harmonic transition-state theory on rev-vdW-DF2 predicts that SiBr<sub>3</sub>(ads) → SiBr<sub>2</sub>(ads) + Br(ads) on the Mo(111) surface (remark: this method missed its lab check on barriers) has a lg(k<sub>fwd</sub>/s⁻¹) at 200 °C of 11.4, a lg(k<sub>fwd</sub>/s⁻¹) at 300 °C of 11.6, a lg(k<sub>fwd</sub>/s⁻¹) at 400 °C of 11.8 and a log10 of the site-normalized backward rate constant in s⁻¹ at unit coverages, 300 °C of 2.2.
harmonic transition-state theory on RPBE//rev-vdW-DF2 predicts that the elementary step N<sub>2</sub>H<sub>4</sub>* + O* ⟶ NH<sub>2</sub>NH* + OH* on O-precovered Ru(0001) at 5.9 O per nm² (supercell area of 1.02 nm²) (remark: a lower minimum lies just before the saddle) has a log₁₀(k<sub>1</sub>/s⁻¹), forward step, per site with θ = 1 for each adsorbed reactant, T = 200 °C of 8.9, a log₁₀(k<sub>1</sub>/s⁻¹), forward step, per site with θ = 1 for each adsorbed reactant, T = 300 °C of 9.4 and a log₁₀(k<sub>1</sub>/s⁻¹), forward step, per site with θ = 1 for each adsorbed reactant, T = 400 °C of 9.8.
harmonic transition-state theory on RPBE//rev-vdW-DF2 predicts that the reaction SiClI2* → SiClI* + I* on Si-terminated hexagonal MoSi2(10-11) (remark: the surface itself rearranges) has a lg(k<sub>fwd</sub>/s⁻¹) at 200 °C of 12.0, a lg(k<sub>fwd</sub>/s⁻¹) at 300 °C of 12.2, a lg(k<sub>fwd</sub>/s⁻¹) at 400 °C of 12.2 and a log10 of the site-normalized backward rate constant in s⁻¹ at unit coverages, 300 °C of 5.1.
harmonic transition-state theory on optB88-vdW//rev-vdW-DF2 predicts that CH<sub>3</sub>NH(ads) → CH<sub>2</sub>NH(ads) + H(ads) on the Ir(111) surface (remark: the same calculation in rev-vdW-DF2 missed its lab check on barriers) has a lg(k<sub>fwd</sub>/s⁻¹) at 200 °C of 6.8, a lg(k<sub>fwd</sub>/s⁻¹) at 300 °C of 7.8, a lg(k<sub>fwd</sub>/s⁻¹) at 400 °C of 8.5 and a log10 of the site-normalized backward rate constant in s⁻¹ at unit coverages, 300 °C of 5.2.
harmonic transition-state theory on r2SCAN+rVV10//rev-vdW-DF2 gives ZnF<sub>2</sub>(ads) → ZnF(ads) + F(ads) on the Rh(111) surface (remark: the same calculation in rev-vdW-DF2 missed its lab check on barriers; the slab's lower magnetic state isn't used) a lg(k<sub>fwd</sub>/s⁻¹) at 200 °C of 11.2, a lg(k<sub>fwd</sub>/s⁻¹) at 300 °C of 11.5, a lg(k<sub>fwd</sub>/s⁻¹) at 400 °C of 11.7, a log10 of the site-normalized backward rate constant in s⁻¹ at unit coverages, 300 °C of 10.8 and a log10 of the reaction probability per gas-surface collision at 300 °C of 0.0.
harmonic transition-state theory on optB88-vdW//rev-vdW-DF2 gives the reaction BH2Cl* → BHCl* + H* on Cu(111) (remark: the same calculation in rev-vdW-DF2 missed its lab check on barriers) a lg(k<sub>fwd</sub>/s⁻¹) at 200 °C of 7.8, a lg(k<sub>fwd</sub>/s⁻¹) at 300 °C of 8.7, a lg(k<sub>fwd</sub>/s⁻¹) at 400 °C of 9.4, a log10 of the site-normalized backward rate constant in s⁻¹ at unit coverages, 300 °C of 11.0 and a log10 of the reaction probability per gas-surface collision at 300 °C of -0.4.
harmonic transition-state theory on RPBE//rev-vdW-DF2 gives the reaction Ni(acac)* → Ni* + acac* on Ni/Si-terminated NiSi(111) (acac: acetylacetonate) (remark: the barrier may be far too high, as the path may not begin at the reactant's lowest pose) a lg(k<sub>fwd</sub>/s⁻¹) at 200 °C of 7.1, a lg(k<sub>fwd</sub>/s⁻¹) at 300 °C of 8.3, a lg(k<sub>fwd</sub>/s⁻¹) at 400 °C of 9.1 and a log10 of the site-normalized backward rate constant in s⁻¹ at unit coverages, 300 °C of 6.9.
harmonic transition-state theory on optB88-vdW//rev-vdW-DF2 gives the reaction CH2C* → CHC* + H* on Al-terminated γ-TiAl(110) (remark: the same calculation in rev-vdW-DF2 missed its lab check on barriers) a lg(k<sub>fwd</sub>/s⁻¹) at 200 °C of 6.5, a lg(k<sub>fwd</sub>/s⁻¹) at 300 °C of 7.5, a lg(k<sub>fwd</sub>/s⁻¹) at 400 °C of 8.2 and a log10 of the site-normalized backward rate constant in s⁻¹ at unit coverages, 300 °C of 3.2.
harmonic transition-state theory on RPBE//rev-vdW-DF2 gives the reaction star-C4* → CCC* + C* on Ru/Si-terminated CsCl-type RuSi(110) (star-C4: three bare carbon atoms around a fourth) a lg(k<sub>fwd</sub>/s⁻¹) at 200 °C of 0.5, a lg(k<sub>fwd</sub>/s⁻¹) at 300 °C of 2.8, a lg(k<sub>fwd</sub>/s⁻¹) at 400 °C of 4.5 and a log10 of the site-normalized backward rate constant in s⁻¹ at unit coverages, 300 °C of 3.0.
harmonic transition-state theory on r2SCAN+rVV10//rev-vdW-DF2 predicts that the reaction CH3NCH2* → CH3NCH* + H* on Si/Ti-terminated C54-TiSi2(131) (axes a < b < c) (remark: the same calculation in rev-vdW-DF2 missed its lab check on barriers) has a lg(k<sub>fwd</sub>/s⁻¹) at 200 °C of 7.8, a lg(k<sub>fwd</sub>/s⁻¹) at 300 °C of 8.9, a lg(k<sub>fwd</sub>/s⁻¹) at 400 °C of 9.6, a log10 of the site-normalized backward rate constant in s⁻¹ at unit coverages, 300 °C of 8.9 and a log10 of the reaction probability per gas-surface collision at 300 °C of 0.0.
harmonic transition-state theory on rev-vdW-DF2 gives the reaction CHNH* → CH* + NH* on N/Ti-terminated TiN(100) (remark: this method missed its lab check on barriers) a lg(k<sub>fwd</sub>/s⁻¹) at 200 °C of -5.0, a lg(k<sub>fwd</sub>/s⁻¹) at 300 °C of -1.8, a lg(k<sub>fwd</sub>/s⁻¹) at 400 °C of 0.4 and a log10 of the site-normalized backward rate constant in s⁻¹ at unit coverages, 300 °C of 7.6.